DFT results

[r2SCAN+SOC] Zr2GaN [P63/mmc, no. 194], lead-for-zirconium substitution, 1/16 substitution: average DOS within approximately ±0.4 eV of the Fermi level = 0.381 states/eV per atom